DFT results

## Au2InGa2 [P63/mmc, No. 194]
r²SCAN results
G-modulus: 23 GPa
Young's modulus (Y): 64 GPa

## Au3Ti4N3 [R-3m]
r²SCAN results
G-modulus: 81.8 GPa
Young's modulus (Y): 216 GPa

## titanium monoboride (TiB) [R-3m, No. 166]
r²SCAN results
G-modulus: 121 GPa
Young's modulus (Y): 296 GPa
measured: TiB (phase not stated): Young's modulus 371 GPa (reinforcing phase in titanium alloy)

## lanthanum monochloride (LaCl) [R-3m, No. 166]
r²SCAN results
G-modulus: 10 GPa
Young's modulus (Y): 24 GPa

## Heusler TmPd2In
PBE results
G-modulus: 36 GPa
Young's modulus (Y): 97 GPa

## Pd2Cu3Zn2 [R-3m, No. 166]
r²SCAN results
G-modulus: 43 GPa
Young's modulus (Y): 119 GPa

## TiMoC2 [R-3m, No. 166]
r²SCAN results
G-modulus: 219 GPa
Young's modulus (Y): 531 GPa

## NaMgPt2Zn4 [P4/mmm]
r²SCAN results
G-modulus: 26 GPa
Young's modulus (Y): 72 GPa

## EuSn [Cmcm, No. 63]
r²SCAN results
G-modulus: 25 GPa
Young's modulus (Y): 62 GPa

## CoVO3 [P-1, No. 2]
r2SCAN+U results
G-modulus: 76 GPa
Young's modulus (Y): 200 GPa

## UO2 [Cmce]
r2SCAN+U results
G-modulus: 87.3 GPa
Young's modulus (Y): 228 GPa
measured: UO2 (Fm-3m): Young's modulus 193 GPa (ceramic, typical value); UO2 (cubic, Fm-3m): shear modulus 87 GPa (polycrystal, 293 K)

## HfCu2P2 [P-3m1, No. 164]
r²SCAN results
G-modulus: 72 GPa
Young's modulus (Y): 184 GPa

## La3Cr2N6 [I4/mmm, No. 139], NM calculation
r²SCAN results
G-modulus: 74 GPa
Young's modulus (Y): 193 GPa

## Gd3Au4Ge4 [Immm]
r²SCAN results
G-modulus: 47 GPa
Young's modulus (Y): 123 GPa

## double perovskite barium indium tantalate
r²SCAN results
G-modulus: 89 GPa
Young's modulus (Y): 226 GPa

## KBiNi2O4 [P4/mmm, No. 123]
r2SCAN+rVV10 results
G-modulus: 65 GPa
Young's modulus (Y): 161 GPa

## Zr2Pd3ZnIn2 [R3m]
r²SCAN results
G-modulus: 30 GPa
Young's modulus (Y): 84 GPa

## Sn2Mo3O8 [Cm, No. 8]
r2SCAN+rVV10 results
G-modulus: 30 GPa
Young's modulus (Y): 75 GPa

## HfAuCd [P-62m, No. 189]
r²SCAN results
G-modulus: 44 GPa
Young's modulus (Y): 119 GPa

## L12 Mn3Sb [Pm-3m, No. 221]
r²SCAN results
G-modulus: 43 GPa
Young's modulus (Y): 107 GPa

## Ta3Sb2O10F [P1, No. 1]
r2SCAN+rVV10 results
G-modulus: 41 GPa
Young's modulus (Y): 100 GPa

## KAu2AsP2 [C2/c, No. 15]
r2SCAN+rVV10 results
G-modulus: 16.2 GPa
Young's modulus (Y): 43.8 GPa

## Mo3B2C [Cmmm, No. 65]
r²SCAN results
G-modulus: 180.5 GPa
Young's modulus (Y): 458 GPa

## Y5Mg3 [P4/mmm]
PBE results
G-modulus: 22 GPa
Young's modulus (Y): 55 GPa

## KIr2Si2 [I4/mmm, No. 139]
r²SCAN results
G-modulus: 58 GPa
Young's modulus (Y): 131 GPa

## NaYAsBr [P4/mmm, No. 123]
r²SCAN results
G-modulus: 29 GPa
Young's modulus (Y): 71 GPa

## Cr3AlB2 [Pmm2, No. 25]
r²SCAN results
G-modulus: 158 GPa
Young's modulus (Y): 368 GPa

## GdMgGa [P-62m]
r²SCAN results
G-modulus: 48.8 GPa
Young's modulus (Y): 116 GPa

## Al2VO4(PO4) [P3221, No. 154]
r2SCAN+U results
G-modulus: 25 GPa
Young's modulus (Y): 55 GPa

## TaPt3 [P63/mmc, No. 194]
PBE results
G-modulus: 103.7 GPa
Young's modulus (Y): 275 GPa

## CoIrGe2 [P21/m, No. 11], NM calculation
r²SCAN results
G-modulus: 61.2 GPa
Young's modulus (Y): 164 GPa

## Cr5Si3B [P63/mcm], no spin
PBE results
G-modulus: 132 GPa
Young's modulus (Y): 333 GPa